First-principles data

- Ti2RhC (R-3m, #166), B_C, 1 in 7: HSE06 density of electronic states g(E) within roughly 0.4 eV on either side of the Fermi level 0.502 states/eV per atom
- Lu5Ga3O (Fmmm, #69), neutral V_Ga (9-fold site), 36-atom cell: HSE06 density of electronic states g(E) within roughly 0.4 eV on either side of the Fermi level 0.382 states/eV per atom
- Ba3Au2Zn2P4 (P-3m1), Ag substituting for Zn, 1 in 8: HSE06 density of electronic states g(E) within roughly 0.4 eV on either side of the Fermi level 0.055 states/eV per atom
- MnFeAl12 (Amm2, #38): PBEsol density of electronic states g(E) within roughly 0.4 eV on either side of the Fermi level 0.311 states/eV per atom
- Y4HfC3N2 (Cm, #8): HSE06 density of electronic states g(E) within roughly 0.4 eV on either side of the Fermi level 0.388 states/eV per atom
- TaFePd14 (P4/mmm, #123), neutral Fe_Pd (site 4 of 5), 32-atom cell: TM density of electronic states g(E) within roughly 0.4 eV on either side of the Fermi level 0.905 states/eV per atom, spin polarisation of the electronic states near the Fermi level -14.02 %, total magnetic moment per cell 11.98 μ_B, highest spin moment of any atom 3.259 μ_B
- Ag3Sn (P63/mmc, #194), neutral N_i, 24-atom cell: AM05 density of electronic states g(E) within roughly 0.4 eV on either side of the Fermi level 0.291 states/eV per atom
- ordered NbPtS2Te0.5Se1.5 (P1, #1): GAM density of electronic states g(E) within roughly 0.4 eV on either side of the Fermi level 0.495 states/eV per atom
- CrMn2Al (P4/mmm): WC (remark: doubtful) density of electronic states g(E) within roughly 0.4 eV on either side of the Fermi level 1.223 states/eV per atom, spin polarisation of the electronic states near the Fermi level -29.36 %, highest spin moment of any atom 2.749 μ_B
- Zr2Ru12Si7 (P-6, #174), neutral Zr_i, 42-atom cell: PBEsol density of electronic states g(E) within roughly 0.4 eV on either side of the Fermi level 0.712 states/eV per atom
- FeGe2 (I4/mcm, #140), Cr_Ge, 1 in 16: HSE06 density of electronic states g(E) within roughly 0.4 eV on either side of the Fermi level 0.253 states/eV per atom, spin polarisation of the electronic states near the Fermi level 15.15 %, highest spin moment of any atom 3.377 μ_B
- PtAl4Si (R-3m, #166), neutral Si_i, 24-atom cell: r2SCAN+SOC (remark: doubtful) density of electronic states g(E) within roughly 0.4 eV on either side of the Fermi level 0.241 states/eV per atom
- YPt3As (I4mm, #107), Ni_Pt (8-fold site), 1 in 15: PBEsol density of electronic states g(E) within roughly 0.4 eV on either side of the Fermi level 0.454 states/eV per atom
- La2NiGa10 (I4/mmm, #139), neutral V_Ga (site 3 of 4), 26-atom cell: PBEsol density of electronic states g(E) within roughly 0.4 eV on either side of the Fermi level 0.327 states/eV per atom
- Pd7Au2 (C2/m, #12): optPBE-vdW density of electronic states g(E) within roughly 0.4 eV on either side of the Fermi level 1.597 states/eV per atom
- ordered TiNbSi1.25Ge0.75 (Pm, #6), Sb_Si (site 3 of 5), 1 in 10: HSE06 density of electronic states g(E) within roughly 0.4 eV on either side of the Fermi level 0.384 states/eV per atom